DFT results

Within an independent-particle absorption spectrum (r2SCAN, shifted to HSE06's gap), orthorhombic TlYSiO4 (Pnma, No. 62) is found to have a theoretical energy of the absorption threshold above the fundamental gap of 0.02 eV, a birefringence Δn at 589 nm of 0.022 and a refractive index at 589 nm of 2.10.

The (114) surface of TiGeO4 (I-4) was studied in r2SCAN, where its γ_surf equals 1.07 J m-2.

Within G0W0 from r2SCAN, with spin-orbit coupling where it matters, at 300 K, tetragonal Sr3PbSeS3 (P4/mmm, No. 123) is found to have a G0W0 hole density-of-states effective mass of 0.16 mₑ.

Within PBEsol, the hexagonal V2Be3Zn (11-22) surface (P6_3/mmc, No. 194) is found to have an electron work function of 4.44 eV.

Within r2SCAN, rhombohedral NiBe2 (R3m, No. 160) is found to have an enthalpy of formation of -0.21 eV/atom.

hexagonal BaMgZn4 (P6/mmm, No. 191) (spin-orbit: if heavy) was studied in r2SCAN, where its logarithmic moment ω_log of the Eliashberg spectral function at the r2SCAN level, after any spin-orbit correction equals 10.4 meV, its clean-limit London penetration depth (r2SCAN, with any spin-orbit correction) equals 46 nm, its r2SCAN superconducting coherence length in the clean limit, including any spin-orbit correction equals 1567 nm, its λ⟨ω²⟩ (r2SCAN, with any SOC correction) equals 78 meV² and its depairing current density Jd of the defect-free crystal equals 3 MA/cm².

alpha-PbO2-type germanium dioxide (temperature: 300, bands: hse06, carriers: electrons, doping: 19) was studied in AMSET (r2SCAN's bands fitted to HSE06's, with spin-orbit coupling), where its AMSET thermopower at n = 10¹⁹ cm⁻³ and T = 300 K equals -109 uV/K, its AMSET power factor at 300 K and optimal electron doping equals 4.5 μW/(cm K²), its peak n-type thermoelectric power factor S²σ at 300 K along the most favorable axis, from AMSET equals 4.7 μW/(cm K²), its AMSET n-type PF_best/PF_worst at 300 K and the optimal doping for the best axis equals 1.1 and its peak n-type ZT at 300 K with an assumed lattice thermal conductivity equals 0.13.

Within HSE06, tetragonal Pb4MgSeS4 (I4/m, No. 87) is found to have a theoretical bandgap of 1.58 eV.

B4 magnesium sulfide was studied in DD-r2SCANH, where its theoretical bandgap equals 5.74 eV.

Within HSE06, monoclinic AgAuO3 (C2, No. 5) is found to have a theoretical bandgap of 1.80 eV.

Within r2SCAN, rhombohedral Cu7S3Cl4 (R3, No. 146) is found to have a modulus of rigidity of 16 GPa and a modulus of elasticity in tension of 43 GPa.

the hexagonal tungsten sulfoselenide (0001) surface (P-6, No. 174) was studied in r2SCAN+rVV10, where its γ_surf equals 0.16 J m-2.

Within Boltzmann equation in r2SCAN+U, rhombohedral MgMnO2 (R-3m, No. 166) (temperature: 300, grain: 20) (remark: without scattering by spins) is found to have a directionally averaged κL at 300 K (BTE, r2SCAN+U) of 12.78 W/m·K, a smallest principal value of the lattice thermal conductivity tensor at 300 K from the Boltzmann transport equation with r²SCAN+U of 11.68 W/m·K, a ratio of κph along the most conductive direction to that along the least conductive (300 K, Boltzmann equation, r²SCAN+U) of 1.14 and a mean phonon thermal conductivity κph at 300 K and 20 nm grain size calculated using r2SCAN with a Hubbard U correction of 6.1 W/m·K.

Ru4ZnSi3 (Im-3m) was studied in r2SCAN, where its compression modulus equals 267 GPa.

MgMoO4 (I4132) (temperature: 300) was studied in Boltzmann equation in PET-MAD, on a structure that the potential relaxed and DFT didn't, where its directionally averaged lattice contribution to the thermal conductivity at 300 K (MLFF + BTE) equals 1.55 W/m·K, its lattice thermal conductivity along the most conductive direction at 300 K from the Boltzmann transport equation with a machine-learned potential equals 1.55 W/m·K, its lowest directional lattice thermal conductivity at 300 K from the Boltzmann transport equation with a machine-learning interatomic potential equals 1.55 W/m·K, its κL anisotropy (max/min) at 300 K from the phonon BTE with an ML potential equals 1.00, its mean lattice contribution to the thermal conductivity at 300 K with all elements monoisotopic (Boltzmann equation, machine-learnt potential) equals 1.56 W/m·K and its average phonon broadening relative to mode frequency at 300 K from the BTE with a machine-learning force field equals 3.84 %.

Within r2SCAN+rVV10, tetragonal Na2N (I4/mmm, No. 139) is found to have a crystallographic density Dx of 1.45 g/cm^3, a formation energy with respect to competing phases of 69 meV per atom, a cohesive energy of 2.39 eV/atom and a DOS at the Fermi level of 0.45 per eV per atom.

monoclinic NaCoGeO4 (P2/m, No. 10) was studied in HSE06, where its theoretical bandgap equals 4.19 eV.

Within HSE06, monoclinic Li5Ni4GaTi2O12 (C2, No. 5) is found to have a theoretical bandgap of 4.21 eV.

Within r2SCAN, cubic Sc3ZnO (Pm-3m, No. 221) is found to have a r2SCAN resistivity of a square wire of width 8 nm at 300 K, including any spin-orbit correction of 38.9 μΩ·cm, a Drude relaxation time at 300 K (r2SCAN, with any spin-orbit correction) of 22.6 fs, a phonon-limited resistivity at 77 K from the Ziman formula (r2SCAN, including any spin-orbit correction) of 2.24 μΩ·cm, a r2SCAN plasma frequency of 3.02 eV, a phonon-limited TCR at 300 K (r2SCAN, including any SOC correction) of 0.408 % per K and a ρ_max/ρ_min over directions (r2SCAN, SOC-corrected where applicable) of 1.00.

Within r2SCAN+U, monoclinic molybdenum pentoxide (C2/c, No. 15) is found to have a magnetic moment per atom of 0.00 μB/atom.

tetragonal PdGe2O6 (P4_2/mnm, No. 136) was studied in HSE06, where its enthalpy of formation equals -1.21 eV/atom.

Within r2SCAN+rVV10, rhombohedral ZnIn2Ga2As4Te (R3m, No. 160) is found to have a modulus of rigidity of 32 GPa and a modulus of elasticity in tension of 82 GPa.

Within r2SCAN+U, monoclinic Li2FeAuO4 (P2/m, No. 10) is found to have a crystallographic density Dx of 6.53 g/cm^3 and a formation energy with respect to competing phases of 160 meV per atom.

the tetragonal Cs2MgSnTe4 (301) surface (I-42m, No. 121) was studied in r2SCAN+rVV10, where its γ_surf equals 0.37 J m-2.